an O vacancy with added 2 F near the interface of orthorhombic Hf0.5Zr0.5O2(100) on amorphous Al2O3, 0.0 Å into the amorphous Al2O3 from interface 1 / HSE06 (remark: one site in one model; not checked against measurements) / binding energy (positive if bound) relative to 2 separate atoms of interstitial F 6.0 Å into the orthorhombic Hf0.5Zr0.5O2 (Fermi level at the CBM of orthorhombic Hf0.5Zr0.5O2): 1.99 eV